Calculated properties

Ca2Pt9Ga6 [P6/mmm, hexagonal]
functional: r2SCAN
states at the Fermi level per eV per atom of its element (Ca 3d): 0.14
states at the Fermi level per eV per atom of its element (Pt 5d): 0.25
states at the Fermi level per eV per atom of its element (Ga 4s): 0.059
states at the Fermi level per eV per atom of its element (Ga 4p): 0.36

Sr4PdAu2 [Cm, monoclinic]
functional: r2SCAN
states at the Fermi level per eV per atom of its element (Sr 4d): 0.58
states at the Fermi level per eV per atom of its element (Pd 4d): 0.078
states at the Fermi level per eV per atom of its element (Au 5d): 0.033

Sc6Se5S [C2/m, monoclinic]
functional: r2SCAN
states at the Fermi level per eV per atom of its element (Sc 3d): 0.22
states at the Fermi level per eV per atom of its element (Se 4p): 0.016
states at the Fermi level per eV per atom of its element (S 3p): 0.006

VPd3Pt2 [Cmmm]
functional: r2SCAN
states at the Fermi level per eV per atom of its element (V 3d): 1.86
states at the Fermi level per eV per atom of its element (Pd 4d): 0.70
states at the Fermi level per eV per atom of its element (Pt 5d): 0.81

La2AuAl3 [P6_3/mmc, hexagonal]
functional: r2SCAN
states at the Fermi level per eV per atom of its element (La 5d): 0.65
states at the Fermi level per eV per atom of its element (La 4f): 0.074
states at the Fermi level per eV per atom of its element (Au 5d): 0.095
states at the Fermi level per eV per atom of its element (Al 3p): 0.23

AlZr4N2S [P-6m2, hexagonal]
functional: r2SCAN
states at the Fermi level per eV per atom of its element (Al 3p): 0.19
states at the Fermi level per eV per atom of its element (Zr 4d): 0.54
states at the Fermi level per eV per atom of its element (N 2p): 0.072
states at the Fermi level per eV per atom of its element (S 3p): 0.047

Li2Ba3UO6 [C2/m, monoclinic]
functional: r2SCAN+U
states at the Fermi level per eV per atom of its element (Ba 5d): 0.13
states at the Fermi level per eV per atom of its element (U 6d): 0.005
states at the Fermi level per eV per atom of its element (U 5f): 0.031
states at the Fermi level per eV per atom of its element (O 2p): 0.009

PdPt7Si2 [I4/mmm, tetragonal]
functional: r2SCAN
states at the Fermi level per eV per atom of its element (Pd 4d): 0.65
states at the Fermi level per eV per atom of its element (Pt 5d): 0.45
states at the Fermi level per eV per atom of its element (Si 3p): 0.18

SrAuGa [P-6m2, hexagonal]
functional: r2SCAN
states at the Fermi level per eV per atom of its element (Sr 4d): 0.36
states at the Fermi level per eV per atom of its element (Au 5d): 0.094
states at the Fermi level per eV per atom of its element (Ga 4s): 0.046
states at the Fermi level per eV per atom of its element (Ga 4p): 0.94

La6Mg22Al [Fm-3m]
functional: r2SCAN
states at the Fermi level per eV per atom of its element (La 5d): 2.02
states at the Fermi level per eV per atom of its element (La 4f): 0.13
states at the Fermi level per eV per atom of its element (Al 3p): 0.29

CrGeAsO [Pmc2_1, orthorhombic]
functional: r2SCAN
states at the Fermi level per eV per atom of its element (Cr 3d): 0.71
states at the Fermi level per eV per atom of its element (Ge 4s): 0.071
states at the Fermi level per eV per atom of its element (Ge 4p): 0.14
states at the Fermi level per eV per atom of its element (As 4s): 0.023
states at the Fermi level per eV per atom of its element (As 4p): 0.20
states at the Fermi level per eV per atom of its element (O 2p): 0.15

NbPd6Au5 [Cmmm, orthorhombic]
functional: r2SCAN
states at the Fermi level per eV per atom of its element (Nb 4d): 0.76
states at the Fermi level per eV per atom of its element (Pd 4d): 0.21
states at the Fermi level per eV per atom of its element (Au 5d): 0.10

ScHfNi2Sn2 [P3m1]
functional: r2SCAN
states at the Fermi level per eV per atom of its element (Sc 3d): 0.75
states at the Fermi level per eV per atom of its element (Hf 5d): 0.89
states at the Fermi level per eV per atom of its element (Ni 3d): 0.68
states at the Fermi level per eV per atom of its element (Sn 5s): 0.010
states at the Fermi level per eV per atom of its element (Sn 5p): 0.34

Co2PdTe6 [P-31m, trigonal]
functional: r2SCAN+rVV10
states at the Fermi level per eV per atom of its element (Co 3d): 0.47
states at the Fermi level per eV per atom of its element (Pd 4d): 0.13
states at the Fermi level per eV per atom of its element (Te 5s): 0.014
states at the Fermi level per eV per atom of its element (Te 5p): 0.45

K4Ce3InSe8 [R-3m, rhombohedral]
functional: r2SCAN+rVV10
states at the Fermi level per eV per atom of its element (Ce 5d): 0.034
states at the Fermi level per eV per atom of its element (Ce 4f): 1.82
states at the Fermi level per eV per atom of its element (In 5s): 0.11
states at the Fermi level per eV per atom of its element (In 5p): 0.002
states at the Fermi level per eV per atom of its element (Se 4p): 0.008

Sc3HgO [Pm-3m]
functional: r2SCAN
states at the Fermi level per eV per atom of its element (Sc 3d): 0.69
states at the Fermi level per eV per atom of its element (Hg 5d): 0.045
states at the Fermi level per eV per atom of its element (O 2p): 0.022

CaZn2AlSi [Imm2, orthorhombic]
functional: r2SCAN
states at the Fermi level per eV per atom of its element (Ca 3d): 0.29
states at the Fermi level per eV per atom of its element (Zn 3d): 0.007
states at the Fermi level per eV per atom of its element (Al 3p): 0.22
states at the Fermi level per eV per atom of its element (Si 3p): 0.13

CaRuAl4 [Pmma, orthorhombic]
functional: r2SCAN
states at the Fermi level per eV per atom of its element (Ca 3d): 0.32
states at the Fermi level per eV per atom of its element (Ru 4d): 0.71
states at the Fermi level per eV per atom of its element (Al 3p): 0.38

TiNb5C5 [C2/m]
functional: r2SCAN
states at the Fermi level per eV per atom of its element (Ti 3d): 0.33
states at the Fermi level per eV per atom of its element (Nb 4d): 0.53
states at the Fermi level per eV per atom of its element (C 2p): 0.12

YPu4O10 [I4/m, tetragonal]
functional: r2SCAN+U
states at the Fermi level per eV per atom of its element (Y 4d): 0.028
states at the Fermi level per eV per atom of its element (Pu 6d): 0.013
states at the Fermi level per eV per atom of its element (Pu 5f): 0.49
states at the Fermi level per eV per atom of its element (O 2p): 0.17

La2Mn2Ni15 [R-3m, rhombohedral]
functional: r2SCAN
states at the Fermi level per eV per atom of its element (La 5d): 0.28
states at the Fermi level per eV per atom of its element (La 4f): 0.047
states at the Fermi level per eV per atom of its element (Mn 3d): 0.25
states at the Fermi level per eV per atom of its element (Ni 3d): 0.78

Sc5NbN6 [C2/m, monoclinic]
functional: r2SCAN
states at the Fermi level per eV per atom of its element (Sc 3d): 0.24
states at the Fermi level per eV per atom of its element (Nb 4d): 0.88
states at the Fermi level per eV per atom of its element (N 2p): 0.086

AgMo6Se6 [C2/m, monoclinic]
functional: r2SCAN+rVV10
states at the Fermi level per eV per atom of its element (Ag 4d): 0.067
states at the Fermi level per eV per atom of its element (Mo 4d): 0.46
states at the Fermi level per eV per atom of its element (Se 4p): 0.22

Zr2NbC3 [Pnma]
functional: r2SCAN
states at the Fermi level per eV per atom of its element (Zr 4d): 0.22
states at the Fermi level per eV per atom of its element (Nb 4d): 0.47
states at the Fermi level per eV per atom of its element (C 2p): 0.18